Calculated properties

Within r2SCAN+rVV10, BeSe (110)/Si2N2O (110) is found to have a work of separation of 0.939 J/m², a shortest distance across of 1.61 Å and an interface dipole of -0.0192 eV.

Within r2SCAN+rVV10, SnF3 (100)/SrTiO3 (100) is found to have a work of separation of 0.999 J/m², a shortest distance across of 1.98 Å and an interface dipole of 1.81 eV.

Pt (111)/NaBr (100), coincidence cell 2 was studied in r2SCAN+rVV10 (remark: this method failed a lab check: work of separation), where its work of separation equals 0.628 J/m².

CdTe (110)/RbHoSe2 (10-14) was studied in r2SCAN+rVV10, where its work of separation equals 0.389 J/m², its shortest distance across equals 2.70 Å and its interface dipole equals 0.817 eV.

Within r2SCAN+rVV10, Pt (110)/cubic GaN (110) (remark: this method failed a lab check: work of separation) is found to have a work of separation of 2.42 J/m².

Within r2SCAN+rVV10, Pd2Si (0001)/Ca2SnO4 (010) (remark: this method failed a lab check: work of separation) is found to have a work of separation of 2.02 J/m².

Within r2SCAN+rVV10, CaF2 (111)/RbO (011) is found to have a work of separation of 0.172 J/m², a shortest distance across of 2.93 Å and an interface dipole of 0.412 eV.

Within r2SCAN+rVV10, LaScO3 (001)/Ge3N4 (10-10) is found to have a work of separation of 1.98 J/m², a shortest distance across of 1.78 Å and an interface dipole of -1.90 eV.

CrCl3 (0001)/NiCl2 (0001) was studied in r2SCAN+rVV10, where its work of separation equals 0.236 J/m², its shortest distance across equals 3.63 Å and its interface dipole equals 0.0132 eV.

Si (110)/Y2O3 (110) was studied in r2SCAN+rVV10, where its work of separation equals 1.99 J/m², its shortest distance across equals 1.68 Å and its interface dipole equals 2.87 eV.

Within r2SCAN+rVV10, Rb2PtCl6 (111)/Cs2PtCl6 (111) is found to have a work of separation of 0.353 J/m², a shortest distance across of 3.52 Å and an interface dipole of 0.191 eV.

Within r2SCAN+rVV10, C2/m Ni3Sn4(100) on P63/mmc InGaO3(10-12) (remark: this method failed a lab check: work of separation) is found to have a work of separation of 1.81 J/m².

P42/mnm CrO2(110) on Fm-3m Ni(110), fit 2 was studied in r2SCAN+rVV10, where its work of separation equals 2.47 J/m², its shortest distance across equals 1.79 Å and its contact potential equals 1.71 eV.

Within r2SCAN+rVV10, Fm-3m Rh(100) on Pm-3m HoMg(100), fit 2 is found to have a work of separation of 4.80 J/m², a shortest distance across of 2.75 Å and a contact potential of 2.15 eV.

In (001)/CdO (100) was studied in r2SCAN+rVV10 (remark: this method failed a lab check: work of separation), where its work of separation equals 0.993 J/m².

Within r2SCAN+rVV10, R32 Ni3Se2(10-11) on I4/mmm SnF4(001) (remark: this method failed a lab check: work of separation) is found to have a work of separation of 0.647 J/m².

Rb2PbCl6 (111)/InN (0001)A was studied in r2SCAN+rVV10, where its work of separation equals 1.45 J/m² and its shortest distance across equals 1.76 Å.

Within r2SCAN+rVV10, ZnSe (100)/cubic PbTiO3 (100) is found to have a work of separation of 1.05 J/m², a shortest distance across of 1.94 Å and an interface dipole of 0.333 eV.

Within r2SCAN+rVV10, TaN (11-20) (P-6m2)/TlAgTe (001) (remark: this method failed a lab check: work of separation) is found to have a work of separation of 1.85 J/m².

Within r2SCAN+rVV10, Ir (111)/Y5Si3 (0001) is found to have a work of separation of 4.38 J/m², a shortest distance across of 2.32 Å and a contact potential of 1.83 eV.

Within r2SCAN+rVV10, LiCl (100)/Y2O3 (110), coincidence cell 2 is found to have a work of separation of 1.05 J/m², a shortest distance across of 1.86 Å and an interface dipole of 1.65 eV.

Within r2SCAN+rVV10, BiOCl (001)/NdSF (001) is found to have a work of separation of 0.798 J/m², a shortest distance across of 2.95 Å and an interface dipole of -0.342 eV.

Within r2SCAN+rVV10, Pca21 HfO2(110) on Cmcm BaZnOS(010) is found to have a work of separation of 1.05 J/m², a shortest distance across of 2.47 Å and an interface dipole of -0.989 eV.

Within r2SCAN+rVV10, cubic BN (110)/ZnSnSb2 (110) is found to have a work of separation of 0.328 J/m², a shortest distance across of 2.26 Å and an interface dipole of 0.448 eV.